Within vdW-DF2, nickel substituting for platinum (site 2 of 2) in FePt3 (#123) (1 in 24) (remark: doubtful) is found to have a total magnetic moment per cell of 0.527 μ_B.

Gold substituting for silicon in C40 CrSi2 (#180) (1 in 18) was studied in AM05 (remark: doubtful), where its total magnetic moment per cell equals 0.003 μ_B and its maximum site-projected spin moment equals 0.001 μ_B.

Within N12, boron substituting for carbon in TiSiC2 (#115) (1 in 16) is found to have a total magnetic moment per cell of 1 μ_B and a maximum site-projected spin moment of 0.241 μ_B.

A neutral arsenic monovacancy (next to 4 Al) in InAl5As6 (#5) (48-atom cell) was studied in DFT-LDA, where its total magnetic moment per cell equals 0.934 μ_B and its maximum site-projected spin moment equals 0.045 μ_B.

Ag substituting for Cd in CdAl2SnO6 (P-3m1) (1 in 4) was studied in GGA-PBEsol (remark: doubtful: it relaxed to a cell whose proportions differ from the given one's by over 8%), where its total magnetic moment per cell equals 1.779 μ_B and its maximum site-projected spin moment equals 0.680 μ_B.

Within MS0, MoGe5N8 (Pm) (middle pair) (remark: doubtful: the moment doesn't fit the electron count, so bands are partly filled on this k-mesh) is found to have a total magnetic moment per cell of 3.778 μ_B and a maximum site-projected spin moment of 2.089 μ_B.

Within r²SCAN, a neutral Br vacancy (site 1 of 2) in Sc7NiBr12 (R-3) (40-atom cell) is found to have a total magnetic moment per cell of 3 μ_B and a maximum site-projected spin moment of 0.686 μ_B.

A neutral nitrogen self-interstitial in Ga5AlN4P2 (#146) (24-atom cell) was studied in GGA-PBEsol, where its total magnetic moment per cell equals 1 μ_B and its maximum site-projected spin moment equals 0.312 μ_B.